DFT results

r2SCAN predicts that Ag4 Ca1 Sr5 Zn2 (space group C2/m) (external pressure of 4 GPa) has a unit-cell parameter a of 10.55 Å, a lattice parameter b of 7.388 Å, a c lattice constant of 8.406 Å, a D_calc of 5.555 g/cm³, a mean NN distance of 3.168 Å and a d_min(Zn–first shell) of 3.219 Å.

LDA gives Hg1 Mg3 S2 Te2 (space group Cm) (constrained to the HgMn3S2Te2 lattice) a computed electronic band gap of 0.4 eV.

PBEsol gives Ga1 Si5 (space group P-6m2) (constrained to the GaAl5 lattice) a ρλ figure of merit for c-axis transport of 7.343 10⁻¹⁶ Ω m².

HSE06 predicts that Ba1 Ga2 Ge1 In1 (space group Imm2) has an enthalpy of formation of -0.4 eV/atom.

r2SCAN predicts that As1 Ga4 N2 P1 (space group I-42m) has a mean atomic volume of 16 Å³ per atom.

LDA predicts that Al1 Co1 Cu1 Ti1 (space group F-43m) has a computed electronic band gap of 0.0 eV.

r2SCAN gives Bi1 In2 La1 Te4 (space group P2/m) (biaxially strained by +1.2% in the (001) plane) a unit-cell parameter a of 8.069 Å, a lattice parameter b of 4.646 Å, a c lattice constant of 8.184 Å, a D_calc of 6.232 g/cm³, a mean NN distance of 3.261 Å and a d_min(Te–first shell) of 3.213 Å.

PBEsol predicts that C6 Si5 Ti1 (space group R3) has a bulk modulus B of 208 GPa.